Simulation summary

We ran HSE12s on a sheet of Sb2S3 in P-1 (2 layers) and found that its electron affinity is 3.19 eV. We ran hybrid DFT (HSE06) on MgZrN2 (100) in Pnma (9.6 Å slab) and found that its surface energy γ is 1.49 J/m².